DFT results

Within PBEsol, K2Te (Fm-3m) is found to have a Voigt–Reuss–Hill shear modulus of 6.97 GPa, a Young's modulus (Voigt–Reuss–Hill average) of 17.98 GPa, an elastic stiffness constant C11 of 24.07 GPa, an elastic stiffness constant C12 of 9.40 GPa and an elastic stiffness constant C44 of 6.73 GPa.
Within SevenNet-0 (machine-learned potential), Nb1 O4 Y1 (#65) is found to have a Voigt–Reuss–Hill shear modulus of 56.11 GPa, a Young's modulus (Voigt–Reuss–Hill average) of 150.3 GPa, a Poisson's ratio (Voigt–Reuss–Hill average) of 0.339, a polycrystalline P-wave velocity of 6.851 km s⁻¹, a polycrystalline shear wave velocity of 3.378 km s⁻¹ and a θ_D from elastic constants of 470.4 K.